First-principles data

formula	system	method	remark	C–C separation in the transition state of the bond undergoing scission [angstrom]	magnitude of the imaginary frequency at the transition state in the rigid-slab approximation [1/cm]	net charge on the adsorbate at the saddle point (Bader partitioning) [e]	zero-point energy correction to the forward activation energy [eV]
CHCHCH(ads) → C2H2(ads) + CH(ads) on PtSi(011) with Si termination, axes b < a < c	-	rev-vdW-DF2	the surface itself rearranges	2.17	265	-1.90	-0.10
decomposition of adsorbed CH2C(CH)OH to adsorbed CH2COH and adsorbed CH on the Ir(111) surface	-	rev-vdW-DF2	-	1.85	452	-0.30	-0.07
the reaction CH2C(C)CCHCHC* → CCHCHC* + CH2CC* on Ru(0001)	-	rev-vdW-DF2	-	1.93	341	-1.42	-0.07
cyclo[C(CC)CCHCHCHCH]* → cyclo[CCCHCHCHCH]* + C2* on the Mo(111) surface	-	rev-vdW-DF2	-	2.02	298	-2.47	-0.07
C2H5(a) → CH3(a) + CH2(a), RhAl(110), Al/Rh termination	-	rev-vdW-DF2	-	2.04	487	-0.53	-0.09
the reaction CCHCHCCHC* → CHCCHCHC* + C* on Rh(111) precovered with 3.0 I per nm²	1.01 nm² cell	rev-vdW-DF2	-	2.17	250	-0.77	-0.06
the reaction CHCHCHCHCH* → CHCHCHCH* + CH* on N/Ti-terminated TiN(100)	-	rev-vdW-DF2	-	2.33	161	-0.97	-0.03
reaction chain-C6* → 2 CCC* on Al/Ni-terminated NiAl(110)	chain-C6: a chain of bare carbon atoms	rev-vdW-DF2	-	2.31	353	-3.84	-0.05